Computed values

## (110) AuLa₂Rh₂ surface (space group Cmmm, No. 65), 7.6 Å film
HISS results
work function: 2.6 eV

## Au₆Cu₃In₄Pd₃ (space group Fmmm, No. 69)
PET-OMAD-S (machine-learned potential) results
remark: doubtful: the cell and its end members may not have kept one structure
energy of mixing from Pd3Au3In2 and Cu3Au3In2 in the Pmmm structure: -5.415 meV/atom

## AgAl₆Cu₃ (space group P3m1, No. 156), Pd substitutional on Cu (PdCu) (site 1 of 3), 1 in 12
MS-B86bl results
remark: doubtful: it includes the strain energy of another functional's geometry
substitution energy: -1.9 eV

## (001) Co₄FeNi₄ surface (space group I4/mmm, No. 139), 6.9 Å film
HISS results
density of states within about 0.2 eV of the Fermi level: 0.124 states/eV per atom
spin polarisation near the Fermi level: 77.74 %
largest spin moment on one atom: 3.366 μB

## GeSc₂Zn₃ (space group Fmmm, No. 69)
PET-MAD-S 1.6 (machine-learned potential) results
highest zone-centre vibration of the computed cell: 255.5 cm⁻¹

## In3Al3PAs5 (space group Pm), Si substituting for Al (next to 3 As and 1 P), 1 in 6
DFT (PBEsol) results
remark: doubtful
net spin moment of the cell: 0.118 μB
largest spin moment on one atom: 0.020 μB

## Al₂PZr₆ (space group P6̄2m, No. 189)
DFT (PBEsol) results
volume: 20 Å³/atom

## NbTa₆, (100)-oriented film, about 10 Å thick ({210} on the underlying cubic axes)
mBEEF results
work function: 4.1 eV

## MnFeAl2, (110) film, about 8 Å thick
PBEsol+DMFT results
largest lasting moment of a d shell in the paramagnet: 2.947 μB
largest instantaneous moment of a d shell: 3.210 μB

## ZnSnP2 (space group Fdd2)
PET-OMAD-S (machine-learned potential) results
volume: 22 Å³/atom

## MoSiV₂ (space group P4₂/mmc, No. 131), neutral vacancy on the Si sublattice (v_Si), 32-atom cell, from the pure elements
hybrid DFT (HSE06) results
remark: doubtful: it includes the strain energy of another functional's geometry
formation energy: 5.9 eV

## CaMg₂S₃ (space group Immm, No. 71), neutral vacancy on the Ca sublattice (VCa), 30-atom cell, from the pure elements
DFT (PBEsol) results
remark: doubtful
formation energy: 7.0 eV